Calculated properties

crystal; space group; case; functional; remark; result
monoclinic HfO2; -; La_Hf–F_O, charge -1, spin 1/2, on the O site with 3 Hf at a mean 2.08 Å, about C1 symmetry, nucleus: O with 4 Hf at 2.12 to 2.29 Å, 2.12 Å from the atom with the most spin; DD-PBE0 on HSE06 geometries; this charge is never the stable one; "isotropic part of the ¹⁷O hyperfine tensor -3.84 MHz; A_dip(¹⁷O) (A∥ = A_iso + 2A_dip) -7.16 MHz; eQV_zz/h at the ¹⁷O nucleus 0.36 MHz; Voronoi atomic spin population ρ 0.089 electrons"
ZrHfO4; Pc; H_i–Y_Hf, polar orthorhombic phase, Hf and Zr in alternate (001) planes, charge +1, spin 1/2, about C1 symmetry, nucleus: O with 2 Zr at 2.06 to 2.36 Å, 1 Hf at 2.16 Å and 1 O at 2.34 Å, 2.34 Å from the atom with the most spin; PBEsol on HSE06 geometries; -; "isotropic part of the ¹⁷O hyperfine tensor -25.4 MHz; A_dip(¹⁷O) (A∥ = A_iso + 2A_dip) -49.9 MHz; eQV_zz/h at the ¹⁷O nucleus -4.72 MHz; Voronoi atomic spin population ρ 0.325 electrons"
corundum (Al2O3); -; Zr_Al–Zn_Al, charge -1, spin 1/2, about C1 symmetry, nucleus: O with 3 Al at 1.81 to 1.94 Å and 1 Zr at 2.10 Å, 2.1 Å from the atom with the most spin; PBEsol on HSE06 geometries; -; "isotropic part of the ¹⁷O hyperfine tensor 2.92 MHz; A_dip(¹⁷O) (A∥ = A_iso + 2A_dip) -5.71 MHz; eQV_zz/h at the ¹⁷O nucleus 2.16 MHz; Voronoi atomic spin population ρ 0.067 electrons"
beta-Ga2O3; C2/m; Re on Ga's site, charge +3, spin 1/2, on the Ga site with 6 O at a mean 2.00 Å, about Cs symmetry, nucleus: O with 1 Re at 1.89 Å and 2 Ga at 1.96 Å, 1.89 Å from the atom with the most spin; DD-PBE0 on HSE06 geometries; -; "isotropic part of the ¹⁷O hyperfine tensor 2.52 MHz; A_dip(¹⁷O) (A∥ = A_iso + 2A_dip) 2.41 MHz; eQV_zz/h at the ¹⁷O nucleus 3.40 MHz; Voronoi atomic spin population ρ -0.013 electrons"
alpha-quartz SiO2; P3_221; Zr_Si–As_Si, charge 0, spin 1/2, about C1 symmetry, nucleus: O with 1 Si at 1.63 Å and 1 As at 1.79 Å, 1.79 Å from the atom with the most spin; PBEsol on HSE06 geometries; this charge is never the stable one; "isotropic part of the ¹⁷O hyperfine tensor -121 MHz; A_dip(¹⁷O) (A∥ = A_iso + 2A_dip) -30.1 MHz; eQV_zz/h at the ¹⁷O nucleus -6.06 MHz; Voronoi atomic spin population ρ 0.183 electrons"
monoclinic ZrO2; -; Ta_Zr–N_O, charge -1, spin 1/2, on the O site with 4 Zr at a mean 2.21 Å, about C1 symmetry, nucleus: O with 2 Zr at 2.07 to 2.14 Å and 1 Ta at 2.10 Å, 2.1 Å from the atom with the most spin; PBEsol on HSE06 geometries; -; "isotropic part of the ¹⁷O hyperfine tensor 2.06 MHz; A_dip(¹⁷O) (A∥ = A_iso + 2A_dip) -1.13 MHz; eQV_zz/h at the ¹⁷O nucleus -1.32 MHz; Voronoi atomic spin population ρ 0.014 electrons"
MgO; -; Vac_O–Na_Mg, charge 0, spin 1/2, about C4v symmetry, nucleus: O with 6 Mg at 2.09 to 2.13 Å, 2.09 Å from the atom with the most spin, mean of 4 alike; PBEsol on HSE06 geometries; -; "isotropic part of the ¹⁷O hyperfine tensor -18.0 MHz; A_dip(¹⁷O) (A∥ = A_iso + 2A_dip) -3.14 MHz; Voronoi atomic spin population ρ 0.023 electrons"
rutile TiO2; -; Fe_Ti, charge -1, spin 5/2, about D2h symmetry, nucleus: O with 2 Ti at 1.90 to 1.91 Å and 1 Fe at 2.02 Å, 2.02 Å from the atom with the most spin, mean of 2 alike; HSE06; -; "isotropic part of the ¹⁷O hyperfine tensor -12.0 MHz; A_dip(¹⁷O) (A∥ = A_iso + 2A_dip) -1.74 MHz; eQV_zz/h at the ¹⁷O nucleus -2.04 MHz; EFG asymmetry (Vxx − Vyy)/Vzz 0.74; Voronoi atomic spin population ρ 0.074 electrons; spin-up minus spin-down s occupation in the atom's PAW sphere 0.007 electrons"
cubic Y2O3; Ia-3; H_i–Ge_Y, charge -1, spin 1/2, on the Y site with 6 O at a mean 2.28 Å, about C1 symmetry, nucleus: O with 1 H at 0.99 Å and 3 Y at 2.28 to 2.38 Å, 3.23 Å from the atom with the most spin; PBEsol on HSE06 geometries; this charge is never the stable one; "isotropic part of the ¹⁷O hyperfine tensor -35.8 MHz; A_dip(¹⁷O) (A∥ = A_iso + 2A_dip) -5.46 MHz; eQV_zz/h at the ¹⁷O nucleus -6.41 MHz; Voronoi atomic spin population ρ 0.034 electrons"
zircon-type HfSiO4; -; P_Si–P_Si, charge +1, spin 1/2, about C1 symmetry, nucleus: O with 1 P at 1.61 Å and 2 Hf at 2.23 to 2.28 Å, 1.61 Å from the atom with the most spin; r²SCAN on HSE06 geometries; "this charge is never the stable one; in a test radical the isotropic part was over 25% off the all-electron value"; "isotropic part of the ¹⁷O hyperfine tensor -17.9 MHz; A_dip(¹⁷O) (A∥ = A_iso + 2A_dip) -3.74 MHz"